[RPBE-D3//r2SCAN+rVV10] Ti(NMe2)4 adsorbed on bare rutile TiO2(110), coverage 0.87 per nm², reacted: split into TiC6H18N3 (on O and Ti) and C2H6N (on Ti), 1 Ti-N bond opened (remark: not checked against measurements; depends on the slab's thickness; other products may be lower): reactive adsorption energy from the gas (negative if exothermic) = -2.94 eV
[r2SCAN + T-matrix] zinc-blende ZnSe in F-43m, Si on Se's site, neutral, 2 unpaired electrons (remark: not checked against measurements; leaves out scattering by the defect's spin or reorientation; rough, as its electronic state depends on the k-points): ν_res, lowest resonant scattering frequency of phonons, sharp or broad, from phase shifts = 1.0 THz
[r2SCAN on HSE06 geometries] hexagonal La2O3 in P-3m1, Mn on La's site, charge +1, spin 3/2, about Cs symmetry, nucleus: La with 7 O at 2.35 to 2.71 Å, 4.02 Å from the atom with the most spin, mean of 2 alike (remark: hardly checked against measurements for such a metal; this charge is never the stable one; the isotropic part lacks core polarization): A_iso(¹³⁹La) = 8.03 MHz, b(¹³⁹La) (A∥ = a_iso + 2b) = 0.86 MHz
[r2SCAN+rVV10//rev-vdW-DF2] CHOH on the dmpd-covered Ru(0001) surface (1.3 dmpd nm⁻²), 1.59 nm² cell, dmpd: 2,4-dimethylpentadienyl (remark: the same calculation in rev-vdW-DF2 missed its lab check on clean surfaces; an adsorbed state may be short-lived): E_form (ref. CH4(g), H2O(g), H2(g)) = 1.36 eV
[r2SCAN on r2SCAN+rVV10 geometries] bare (100) face of TiN, I atom (in H2ISi; bonded to Si, and to Ti of the surface) of the adsorbed product of the step SiH2I2 → SiH2I* + I*, coverage = 0.86/nm2 (remark: the program warned about the relaxation's electronic state; the product may have lower forms): ground-state QTAIM charge of I = -0.56 e, I Bader charge (core-hole state, incl. hole charge) = 0.00 e, Bader electron gain ΔN of the adsorbate in response to core ionization (overestimates the transferred charge) = 0.55
[HSE06 ΔSCF] pseudomorphic silicon on Si0.75Ge0.25(001), Si atom (bonded to 4 Si at 2.36 to 2.37 Å; 2.9 Å from the defect's centre; 2.0 Å into the Si from the interface) at interstitial H (charge -1; 1.9 Å into the Si from the interface) in a stack (remark: atoms' shifts narrowly missed their lab check; one small model of the interface; the frozen core made Si's shifts 12% too large in test molecules; includes this model's interface dipole): Si 2p CLS vs. the mean BE in the defect-free Si0.75Ge0.25 interior = -0.29 eV
[HISS] O vacancy with 2 neighboring O replaced by 2 N, near the a-Al2O3/a-InGaZnO4 interface, z = 0.2 Å into amorphous InGaZnO4, with z = 0 at interface 1 (remark: one site in one model; involves a charge at which two N have bonded as N2 or its anion; the defect moves or rebonds away from this site; includes a wider rearrangement of the stack; an unsure charge correction; the same calculation in HSE06 missed its lab check): trap energy ET − EV for the +3/0 transition, with respect to the a-InGaZnO4 valence band = 3.27 eV
[DD-PBE0 on HSE06 geometries] monoclinic HfO2, point defect Ag(Hf), charge 0, spin 1/2, about C1 symmetry, nucleus: O with 1 Ag at 1.97 Å and 2 Hf at 2.09 to 2.12 Å, 2.76 Å from the atom with the most spin: isotropic ¹⁷O HFCC = -6.45 MHz, ¹⁷O anisotropic HFCC A_aniso (A∥ = A_iso + 2A_aniso) = -3.97 MHz, ¹⁷O NQCC = -7.07 MHz, Voronoi atomic spin population ρ = 0.021 electrons